crystal; case; functional; net spin within the atom's Voronoi cell [electrons]
m-HfO2; nearest-neighbor Zr_Hf–Y_Hf pair, charge +1, spin 1, about C1 symmetry, nucleus: Hf with 7 O at 2.06 to 2.18 Å, 2.17 Å from the atom with the most spin; r2SCAN on HSE06 geometries; -0.015